Calculated properties

Formula	Symmetry	Case	Method	Remark	Result
Bi4Sb2Te9	C2/m	-	PBE+D3(BJ)	-	average volume per atom 33.0 Å^3/atom
WMoC2	Pmm2	neutral W vacancy, 32-atom cell, from the pure elements	DFT (LDA)	doubtful: it includes the strain energy of another functional's geometry	defect formation energy 6.94 eV